Calculated properties

* monoclinic ZrO2(-111) hydroxylated to 4.5 bridged OH groups/nm², Si atom (bonded to H and 3 Cl, and to 2 O of the surface) of intact adsorbed SiHCl3, areal coverage of 0.75 per square nanometer: PBEsol ΔSCF on r2SCAN+rVV10 geometries (remark: its lab check passed, but had no case like this; at best metastable, as a reacted form is lower; a bond of the surface opens) Si 2p3/2 binding energy (referenced to the vacuum level of the adsorbate-free surface, calibrated to one measured line) 106.65 eV
* dimerized Si(100) (2×1) with a monolayer of H, one on each dimer atom, surface Si atom (bonded to H and 2 Si, and to O of the adsorbate; 0.1 Å above the adsorbate-free surface's top heavy atom) beside reacted MoOCl4 (split into Cl4Mo (on H) and O (on Si)), areal coverage of 0.85 per square nanometer: HSE06 ΔSCF on r2SCAN+rVV10 geometries (remark: its lab check passed, but had no case like this; other products may be lower) Si 2p3/2 binding energy (referenced to the vacuum level of the adsorbate-free surface, calibrated to one measured line) 105.07 eV, Si 2p3/2 binding energy shift relative to the substrate peak 1.15 eV
* clean (110) surface of molybdenum, Si atom (bonded to 3 O and C) of intact adsorbed Si(nPr)(OMe)3, areal coverage of 0.65 per square nanometer: PBEsol ΔSCF on r2SCAN+rVV10 geometries (remark: its lab check passed, but had no case like this; at best metastable, as a reacted form is lower) BE(Si 2p3/2) relative to the Fermi edge with single-line experimental calibration 103.04 eV
* α-cristobalite SiO2(101), 4.9 Si-H nm⁻², surface Si atom (bonded to 3 O, and to O of the adsorbate; 0.1 Å below the adsorbate-free surface's top heavy atom; one of 2 alike) beside reacted O3 (split into OH (with H from the slab, on Si) and HO2 (with H from the slab, on Si)), areal coverage of 0.61 per square nanometer: r2SCAN ΔSCF on r2SCAN+rVV10 geometries (remark: its lab check passed, but had no case like this; other products may be lower) Si 2p3/2 binding energy (referenced to the vacuum level of the adsorbate-free surface, calibrated to one measured line) 108.28 eV, Si 2p3/2 binding energy shift relative to the substrate peak -0.09 eV, Si 2p3/2 XPS shift due to initial-state effects, measured from the substrate's own peak -0.16 eV, core-hole screening contribution to the Si 2p3/2 BE shift relative to the substrate signal 0.07 eV